Simulation summary

DFT (PBEsol) predicts that Ti2GeSi3 in P2/c (+1% biaxial strain in the (001) plane) has a lattice constant a of 4.862 angstrom, a lattice parameter b of 8.360 angstrom, a c lattice constant of 4.917 angstrom, a density ρ of 4.832 g/cm³, an average nearest-neighbor distance ⟨dNN⟩ of 2.547 angstrom and a shortest center-to-vertex distance in the Ti coordination polyhedron of 2.554 angstrom.

DFT (PBEsol) gives GeO₈Sn₃ in Cmmm a computed direct gap Eg,dir of 0.849 eV.

DFT (PBE) predicts that B2 ruthenium aluminide (remark: without LO-TO splitting) has a highest Γ-point phonon frequency of 310 cm^-1.

DFT (PBE) predicts that β-silicon nitride ([11-20], [1-100] shear strain component = +0.75%) has a hole eff. mass (directional harmonic avg.) of 1.043 mₑ, a strain energy per atom of 0.205 meV atom⁻¹ and a σ_shear of 0.837 GPa.